Simulation summary

## ordered Sn0.5Ge0.5 (P6_3mc, #186)
r²SCAN results
B_0: 55 GPa

## Fr3P2Cl9 (P-3m1, #164)
r2SCAN+rVV10 results
shortest P–Cl bond length: 2.22 Å
shortest Fr–Cl bond length: 3.52 Å